Computed values

Within DFT-r2SCAN, O at an interstitial site in amorphous Ga-Zn oxide (Ga:Zn = 5:1 at. ratio) (at a site where it rests at charge 0 as a peroxide ion, with O bonded to Ga at 1.84 Å, and O bonded to Ga at 1.87 Å, Ga at 1.93 Å, Fermi level at the conduction band minimum, against ½O2) (remark: a learned potential made the glass; not checked against measurements, and a related check on crystals missed; a single hole may be bound too weakly; one site in one model; a lower form of another sort isn't counted) is found to have a formation energy at charge -1 of -0.03 eV.

SiH3SiH2 on CO-covered, Si-terminated CoSi2(111) (CO coverage 3.6 nm⁻²) (cell cross-section 1.12 nm^2) was studied in r²SCAN+rVV10//rev-vdW-DF2 (remark: the same calculation in rev-vdW-DF2 missed its lab check on clean surfaces), where its E_form using SiH4 gas and H2 gas as references equals -0.77 eV.

CCCC* on Si-terminated Mo3Si(110) was studied in rev-vdW-DF2 (remark: this method missed its lab check), where its E_form using CH4 gas and H2 gas as references equals 6.90 eV.

Within RPBE on r²SCAN geometries, Ti solute in TaN in P-6m2, hexagonal (chemical potentials bounded by the elemental phases or spontaneous vacancy formation, competing compounds not considered) (remark: the same calculation in r2SCAN missed its lab check; this route is in doubt) is found to have an activation energy for Ta-vacancy-mediated diffusion at equilibrium under Ta-rich conditions, referenced to the most stable site of 6.40 eV and an equilibrium activation energy Q for diffusion via Ta vacancies in the N-rich limit, measured from its lowest-energy site of 4.51 eV.

Within r²SCAN+rVV10, a free-standing (-111) film of 5 cation layers cut from monoclinic (P21/c) HfO2 (with 2 × (O replaced by NH) on each face per 44 Å² cell) (remark: not checked against measurements) is found to have an average bond length d_avg of surface O coordinated to 4 metal atoms of 2.18 angstrom and an average Bader charge of 4-fold coordinated surface O of -1.35 e.

a shorted capacitor of polar (Pca21) Hf0.5Zr0.5O2 (001) between Ta-ended TaN(111) electrodes (8 cation planes thick, ordered alloy, rock-salt TaN strained to fit the film, abrupt single-domain model, polarization counted from cubic fluorite, polarized from bottom to top, with one O vacancy in the outermost layer at the bottom interface, one per 79 Å², neutral cell) was studied in spin-polarized r²SCAN+rVV10 on geometries relaxed without spin (remark: not checked against measurements; an electrode reconstructed; includes a change in the film far from the defect; includes the electrode's rearranging), where its ΔE_vac (ref. O2, 0 K, uncorrected) equals 5.12 eV.

the aqueous equilibrium [VOF3(H2O)2] ⇌ [VOF3(OH)(H2O)]⁻ + H⁺ was studied in r²SCAN-D4/SMD//B3LYP-D4 with 12 explicit outer waters (remark: the same calculation in ωB97M-V/SMD missed its lab check; the method's mean absolute error on like measurements is 2.6 log units), where its acid ionization constant (pK_a) at 25 °C equals 1.0.

Within CCSD(T)//ωB97X-D3(BJ), gaseous GaMe2(SH) (name: dimethyl(sulfanyl)gallium) (remark: not checked against measurements) is found to have a vertical ionization energy of 9.62 eV, an AIE of 9.03 eV, an adiabatic electron affinity EA_ad of 0.21 eV and an E(neutral) − E(anion) at the anion's equilibrium geometry of 1.15 eV.

La2O3 in P-3m1 (A-type structure, in shear on (11-20) along [0001], other stresses relaxed) was studied in DFT-r2SCAN (remark: this method missed its lab check; the indices depend on the axes' setting, which may be turned 180° about c from the usual one), where its τ_ideal (true shear stress, first peak) equals 6.25 GPa and its theoretical strength as a fraction of the shear modulus (τ_th/μ) equals 0.157.

the W/Ti/W structure with (110)-oriented bcc W on both sides of 4 monolayers of (0001)-oriented hcp Ti (stack given from the bottom up, 15/14/15 in-plane cell matching, maximum strain 1.3%, parallel close-packed rows) was studied in DFT-PBEsol (remark: the same calculation in r2SCAN missed its lab check; an idealized interface), where its work of adhesion between the Ti and the upper W equals 5.38 J/m².

Within r²SCAN + T-matrix and Boltzmann transport, Sn-site Hf (Hf_{Sn}) in rutile SnO2 (defect charge q = 0, n_def = 1 × 10^20 cm^-3, T = 300 K, RTA solution) (remark: this method missed its lab check) is found to have a phonon frequency at 50% cumulative lattice thermal conductivity of 2.9 THz and a phonon mean-free-path threshold below which 50% of heat conduction occurs of 66 nm.

Within ωB97M-V//ωB97X-D3(BJ), the formation of CH2SH⁻ and neutral CH2SH by electron attachment to gas-phase HSCH2CH2SH (parent molecule: 1,2-ethanedithiol) (remark: not checked against measurements) is found to have a 0 K thermochemical threshold energy of 2.73 eV.

Within r²SCAN+rVV10, ZrO2 with the monoclinic P21/c structure and dual cation substitution by Sc (6.25%) and Mo (3.12%) (fully relaxed Zr29Sc2MoO64 supercell, one special quasi-random structure) is found to have an average AIM (Bader) charge of Sc of 2.12 e, an average AIM (Bader) charge of Zr of 2.68 e, an average AIM (Bader) charge of Mo of 2.85 e and an average AIM (Bader) charge of O of -1.33 e.

the reaction Ti(CH3CH(CH3)O)3* → Ti(CH3CH(CH3)O)2* + CH3CH(CH3)O* on Si-terminated C49-TiSi2(021) (axes a < c < b) was studied in optB88-vdW//rev-vdW-DF2 (remark: the same calculation in rev-vdW-DF2 missed its lab check), where its activation barrier relative to the adsorbed reactant equals 0.43 eV.

Within r²SCAN on PBEsol geometries, C_i at the 1/2⟨110⟩ 60° dislocation in Cu in Fm-3m, cubic (dislocation with b = 1/2⟨110⟩ lying along ⟨110⟩ in the (111) slip plane, defect–image distance 7.6 Å along the line) (remark: this method missed its lab check) is found to have a dislocation binding energy E_b (E_b > 0 means attraction) of 0.43 eV.

Within r²SCAN molecular dynamics, the recoil ejection of F from the surface of silicon (100) (clean p(2×2) asymmetric-dimer starting surface, HF uptake 1.7 nm⁻²) (outermost F atom with 1 F-Si bond to the surface, 6.825 eV recoil along the outward surface normal, 1.18 nm² cell, 0 K, single trajectory) is found to have an atomic-sphere magnetic moment of the F at t = 6.76 fs of 0.00 Bohr magnetons, an atomic-sphere magnetic moment of the F at t = 14.83 fs of 0.00 Bohr magnetons, an atomic-sphere magnetic moment of the F at t = 23.83 fs of 0.00 Bohr magnetons, an atomic-sphere magnetic moment of the F at t = 35.83 fs of 0.44 Bohr magnetons and an atomic-sphere magnetic moment of the F at t = 49.33 fs of 0.49 Bohr magnetons.